Calculated properties

We ran HSE06-D3(BJ)//r2SCAN+rVV10 with a CCSD(T) cluster correction on the etch step (*O)3Si(OH) + H3PO4(g) → (*O)2Si(OH)(OPO(OH)2) + *OH (H3PO4 breaking the Si-O back bond) on α-cristobalite SiO2(101) at a single-silanol coverage of 4.9 groups/nm² (simulation cell of 1.63 nm²) (remark: not checked against measurements) and found that its ΔE_ads prior to reaction (< 0 when bound) is -1.33 eV and its ΔE (separated reactants → product) is -0.08 eV.
We ran r²SCAN on an O atom (bonded to 4 Zn; 3.30 Å from the defect) at interstitial H (charge +1; as a hydroxyl; nearest metals Zn at 2.6 Å, Ga at 2.7 Å, Zn at 2.8 Å, Zn at 2.8 Å and In at 2.9 Å) in a-InGaZnO (In:Ga:Zn = 5:1:6) (remark: such values missed their lab check; a learned potential made the glass) and found that its oxygen-17 quadrupolar coupling C_Q is -1.14 MHz and its asymmetry parameter of the nuclear quadrupole interaction is 0.21.
When the etch step (*Si)2(*SiCl)Si• + CH2F2(g) → (*Si)2(*SiCl)SiF + CH2F(g) (the dangling bond taking F from CH2F2) on Cl-terminated Si(100)-(2×1) (one Cl per dimer atom) (simulation cell of 1.18 nm²) is calculated with HSE06-D3(BJ)//r2SCAN+rVV10 with a CCSD(T) cluster correction (remark: not checked against measurements), the ΔE_ads prior to reaction (< 0 when bound) is -0.17 eV, the reaction energy from separated reactants to separated products is -0.54 eV, the E(adsorbed products) − E(separated reactants) is -0.66 eV and the E_des of the gaseous product is 0.12 eV.
When the gas-phase dissociation PBr2⁻ → PBr + Br⁻ is calculated with ωB97M-V//ωB97X-D3(BJ) (remark: not checked against measurements), the E_diss at 0 K is 1.28 eV.
We ran r2SCAN+rVV10 on rev-vdW-DF2 geometries on an ordered monolayer of the sulfonic acid C12H26O3S (R-SO3H → RSO3* + H*, R = dodecyl, H* on a surface anion) on bare m-WO3(001) surface (1.84 molecules/nm², 1 per cell) (remark: not checked against measurements; protons moved, so the layer isn't quite the equation's product) and found that its SAM formation energy per molecule vs the unfunctionalized surface and gas-phase precursor (negative if exothermic) is -2.24 eV.
When Al at an interstitial site (Al_i) in rutile (titania) is calculated with r²SCAN, the aluminum Bader net charge at a total defect charge of +3 is 2.59 e.
We ran optB86b-vdW on r2SCAN geometries on a neutral Al vacancy (VAl) in ruthenium monoaluminide (RuAl) (No. 221) (remark: not checked against measurements; the vacancy wasn't relaxed in its final electronic state; the vacancy reconstructs) and found that its formation energy relative to bulk Al is 3.70 eV.
We ran PBE0-D3(BJ)//ωB97X-D3(BJ) on the gas-phase dissociative ionization e⁻ + Ru(allyl)Cl(CO)2 → RuCl(CO)2 + allyl⁺ + 2 e⁻ (remark: not checked against measurements) and found that its thermodynamic threshold (T = 0 K) is 10.33 eV.
When nickel monoaluminide (NiAl) (No. 221) (tensile loading in the [100] direction, uniaxial stress state) is calculated with r²SCAN, the true tensile stress σ at ε = 1% is 1.09 GPa, the true tensile stress σ at ε = 2.5% is 2.42 GPa, the true tensile stress σ at ε = 5% is 4.37 GPa, the true tensile stress σ at ε = 7.5% is 6.00 GPa, the true tensile stress σ at ε = 10% is 7.16 GPa and the true tensile stress σ at ε = 12.5% is 8.21 GPa.
We ran r2SCAN+rVV10 on substitutional C on the O site in freestanding BiOCl monolayer (remark: such values missed their lab check) and found that its (2+/2-) thermodynamic transition level above the valence band edge is 1.69 eV, its (2+/2-) thermodynamic transition level below the conduction band edge is 1.50 eV and its defect level ε(+2/-2) with respect to the vacuum level is -6.02 eV.
When the reaction Al-O + HF → Al-F + H-O of one molecule with one Al-O bond in vitreous HfAl2O5 (one scissile bond of 1.88 Å chosen for a low-energy product, 6 O around the attacked Al, 3 Al around the leaving O at 89° and 120° to the scissile bond) is calculated with r2SCAN+rVV10 (remark: a learned potential made the glass; other bonds change too; the molecule falls apart with no barrier; includes a lasting rearrangement of the glass), the zero-point energy correction to the reaction energy (relative to the free gas and the empty glass) is 0.12 eV.
When substitutional Hf on the Mo site next to S vacancy in freestanding 2H-MoS2 monolayer is calculated with r2SCAN+rVV10+SOC (remark: such values missed their lab check), the (-/2-) thermodynamic transition level above the valence band edge is 1.67 eV, the (-/2-) thermodynamic transition level below the conduction band edge is 0.05 eV and the defect level ε(-1/-2) with respect to the vacuum level is -4.45 eV.
When an O atom (bonded to 2 In and 2 Zn; 4.00 Å from the defect) at an O vacancy holding one H (charge -1; as H on metal; the missing O was bonded to 2 In, 1 Ga and 1 Zn; nearest metals In at 1.9 Å, Ga at 1.9 Å, Zn at 2.0 Å, In at 2.7 Å and Ga at 3.6 Å) in a-InGaZnO4 (cooling rate 270 K/ps) is calculated with HSE06 on r2SCAN geometries (remark: such values missed their lab check; a learned potential made the glass; it may ionize in a larger cell; metals trap two of the electrons, and in HSE06 such forms are almost never as stable as charge +1), the oxygen-17 quadrupolar coupling C_Q is -3.69 MHz.
We ran rev-vdW-DF2 on CH3N(CH3)CHCH(CH3)O adsorbed on Ni/Si-terminated NiSi(111) and found that its smallest bond length between O of the adsorbate and Si of the surface is 1.67 Å, its smallest bond length between C of the adsorbate and Si of the surface is 2.00 Å, its smallest bond length between N of the adsorbate and Si of the surface is 2.06 Å, its longest C-C bond length in the adsorbate is 1.53 Å, its C–O bond length in the adsorbate is 1.43 Å and its longest carbon-nitrogen bond length in the adsorbate is 1.54 Å.
We ran ωB97M-V/SMD//B3LYP-D4 on the first transition state in the aqueous cleavage of the Si-Cl bond of Si(SiH3)3-Cl (a cluster model of silicon after a halogen's etch) by H3PO4 (3 further explicit waters, etchant at 1 mol/L, associative path; at this point: Si-O forms) and found that its Wiberg bond order between the central Si and the leaving Cl is 0.56, its IAO partial charge of the central Si is 0.28 e, its IAO charge on the leaving Cl is -0.53 e and its Si-O Wiberg bond order (forming bond) is 0.23.
When the reaction of ZnCl2 with SiHCl3 to form Zn(SiCl3)Cl and HCl in the gas phase is calculated with PW6B95-D3(BJ)//ωB97X-D3(BJ) (remark: not checked against measurements), the enthalpy change of the reaction at 298 K is 85.7 kJ mol⁻¹.